Computed values

According to DFT-r2SCAN, Ca2Pd4AlSi3 (P-4m2, tetragonal) has a ratio of absorption cross-section to particle volume for a small sphere suspended in water at wavelengths of 400 to 700 nm of 33 μm²/μm³ and a ratio of absorption cross-section to particle volume for a small sphere suspended in water at wavelengths of 700 to 1350 nm of 4.8 μm²/μm³.

At the r2SCAN+rVV10 level, P2NHF4 (P2_1/c, monoclinic) shows a shortest N–H bond length of 1.02 Å and a shortest P–F bond length of 1.59 Å.